Calculations on W₂SrO₆ (C2/m, monoclinic) with AFQMC on cohesion (with the RPA's size correction) yield an AFQMC cohesive energy of 6.456 eV atom⁻¹ and a correlation share of E_coh of 47 %.
With AFQMC on cohesion (with the RPA's size correction), we obtain for perovskite SnBaO₃ an AFQMC cohesive energy of 5.22 eV atom⁻¹ and a correlation share of E_coh of 41.3 %.